DFT results

Within HSE06, Sr2TiZrO6 in P4/mmm, No. 123 is found to have a theoretical minimum direct band gap of 3.971 eV. Hf4Se3S5 in Cm was studied in PBEsol+D3(BJ)-ATM, where its theoretical minimum direct band gap equals 0.452 eV.